{"formula": "orthorhombic ScGaAlN3", "sg": "Imm2, no. 44", "case": "-2% equibiaxial strain in (001)", "xc": "r²SCAN", "energy difference ΔE with respect to the unstrained lattice [meV/atom]": 13.93, "mean biaxial stress (tension positive) [GPa]": -11.55}